Computed values

DFT-r2SCAN run on ordered AlAs0.75Sb0.25 [Cm], S_As (site 4 of 4), with 4.17% sulfur finished: unit cell dimension a = 13.43 Å, unit-cell edge length b = 8.179 Å, cell length c = 9.786 Å, average distance from the impurity site to the 4 nearest atoms = 2.506 Å, ΔV/V (per-atom volumes) = -0.093 %